Simulation summary

crystal & space group & case & method & remark & result & lab value \\
\hline
Mg4Se3S & P6_3mc & - & r²SCAN & - & highest zone-centre vibration of the computed cell 330.7 cm⁻¹; energy of mixing from MgSe and MgS in the P63mc structure 3.417 meV/atom & - \\
SbGaO3 & Pcca & - & MACE-MPA-0+D3(BJ) (machine-learned potential) & - & highest zone-centre vibration of the computed cell 706.6 cm⁻¹ & - \\
CsScTe2 & C2/c & - & r²SCAN & - & highest zone-centre vibration of the computed cell 313.4 cm⁻¹ & - \\
Y2VAsO8 & I-4m2 & - & GGA-PBEsol & - & highest zone-centre vibration of the computed cell 896.0 cm⁻¹; energy of mixing from YVO4 and YAsO4 in the I41/amd structure -0.222 meV/atom; shear modulus (Hill average) 53.75 GPa; Young's modulus (Hill average) 142.6 GPa; Poisson's ratio (Hill average) 0.327; longitudinal speed of sound in a polycrystal 6.775 km/s & - \\
Cr2IrRh & P4/mmm & - & PET-OMat-S (machine-learned potential) & - & highest zone-centre vibration of the computed cell 245.9 cm⁻¹ & - \\
FeTaO4 & I-4m2 & -1.2% biaxial strain in the (001) plane & r²SCAN & - & highest zone-centre vibration of the computed cell 968.4 cm⁻¹; energy relative to the unstrained cell 3.549 meV/atom; mean in-plane stress, positive in tension -3.852 GPa & - \\
CoPd2Al3 & P-3m1 & - & EAM (force field) & - & highest zone-centre vibration of the computed cell 257.7 cm⁻¹; energy of mixing from PdAl and CoAl in the Pm-3m structure 24.49 meV/atom & - \\
Be4S3O & Amm2 & - & MACE-MPA-0 (machine-learned potential) & - & highest zone-centre vibration of the computed cell 641.5 cm⁻¹ & - \\
tetragonal SrSnO3 & I4/mcm & - & GGA-PBEsol & - & highest zone-centre vibration of the computed cell 740.9 cm⁻¹ & - \\
PtMgIn & F-43m & - & PET-OMat-S (machine-learned potential) & - & highest zone-centre vibration of the computed cell 223.9 cm⁻¹; energy of mixing from PtIn2 and PtMg2 in the Fm-3m structure -39.41 meV/atom & - \\
Ca8Zn3Ag & P422 & - & r²SCAN & doubtful: the k-mesh, or the interpolation on it, may be too coarse & highest zone-centre vibration of the computed cell 178.2 cm⁻¹ & - \\
Cs2RbTlPd2S4 & Cm & - & r²SCAN & - & highest zone-centre vibration of the computed cell 314.1 cm⁻¹; energy of mixing from CsRbPdS2 and CsTlPdS2 in the Imm2 structure -3.260 meV/atom & - \\
Ca3MgTe4 & Pm-3m & - & vdW-DF3-opt2 & - & highest zone-centre vibration of the computed cell 185.6 cm⁻¹; energy of mixing from CaTe and MgTe in the Fm-3m structure 30.40 meV/atom & - \\
zinc-blende manganese(II) telluride & - & - & HSE06 & - & highest zone-centre vibration of the computed cell 189.2 cm⁻¹; largest spin moment on one atom 4.716 μB & MnTe (NiAs type, P63/mmc): ordered moment 5 μB (for Mn) \\
Si3P4 & Fd-3m & - & HSE06 & - & highest zone-centre vibration of the computed cell 475.8 cm⁻¹ & - \\
TaPd3 & R-3m & - & SevenNet-0 (machine-learned potential) & - & highest zone-centre vibration of the computed cell 190.7 cm⁻¹ & - \\